First-principles data

The reaction O-H* + HfCl4 → O-HfCl3* + HCl at a full inhibitor layer of butyl(dimethylamino)dimethylsilane (bound by SiMe2(nBu)(NMe2) + H* → SiC6H15* + C2H7N; 2.5 per nm²) on amorphous HfO2 surface with an OH density of 6.7 nm⁻² (1.19 nm² supercell) was studied in optB88-vdW//r2SCAN+rVV10 (remark: not checked against measurements; one patch of a glass that a learned potential made; other bonds change too), where its reaction energy (from the separated reactants to the adsorbed products) equals 0.25 eV.